β-Al1.25Ga0.75O3/β-Al1.5Ga0.5O3 heterostructure, (001) orientation, at the in-plane lattice constant of β-Al1.5Ga0.5O3 by a dielectric-dependent hybrid with spin–orbit coupling (remark: this method failed a lab check: barrier for holes) => VBM of the first layer relative to the second layer 0.0916 eV
Lu2WO6 (001)/CuGaS2 (110) junction by r²SCAN+rVV10 with HSE06 band edges => VBM of the film relative to the substrate -2.65 eV, CBM of the film relative to the substrate -0.0926 eV
CoAl (110) grown on NiSi (001) by r²SCAN+rVV10 => W_sep 3.54 J m⁻², shortest distance across the interface 2.23 Å, ΔΦ (film relative to the substrate) 0.412 eV
Cu (111) grown on NbRu (110) by r²SCAN+rVV10 => W_sep 3.86 J m⁻², shortest distance across the interface 2.53 Å, ΔΦ (film relative to the substrate) 0.455 eV